[r2SCAN+rVV10] Ga6SeTe8 (P3m1): formation enthalpy = -0.24 eV/atom
[TM] AlAgRu3W3 (Pmm2): formation enthalpy = 0.29 eV/atom